Calculated properties

r2SCAN meta-GGA predicts that Ni5TaTe2 (I4/mmm) has a density of 8.96 g/cc, a decomposition energy ΔEd (compound minus competing phases) of 2 meV atom⁻¹, a cohesive energy (E_coh) of 4.74 eV/atom and a N(EF) of 0.56 per eV per atom.